Computed values

| Formula | System | Theory | Remark | Anharmonicity-corrected wavenumber (Morse model) [cm-1] |
|---|---|---|---|---|
| OH-terminated α-cristobalite SiO2(101) with 4.9 single Si-OH groups per nm² | band of the O-H stretch of hydrogen-bonded OH bonded to Si (the higher in wavenumber of 2 such; one mode per cell) at the reacting site after the step O-H* + SiMe2(NMe2)2 → O-SiMe2(NMe2)* + HNMe2, 1.6 nm² cell | r²SCAN+rVV10 | such values missed their lab check in r2SCAN+rVV10; the product may have lower forms; rough for a hydrogen-bonded group | 3336 |